{"formula": "SrZrO3 (perovskite, 8 f.u.) with Er-for-Zr substitution (×2) and O vacancy (×1)", "case": "most stable of the arrangements considered, mechanically free, symmetry Pm, pseudocubic a, b, c from shortest to longest", "xc": "PBEsol on r²SCAN+rVV10 geometries", "remark": "not checked against measurements", "mean Born effective charge of Er along a [e]": 2.84, "mean Born effective charge of Er along b [e]": 4.33, "mean Born effective charge of Er along c [e]": 4.37, "mean Born effective charge of O along a [e]": -2.66, "mean Born effective charge of O along b [e]": -2.71, "mean Born effective charge of O along c [e]": -2.71}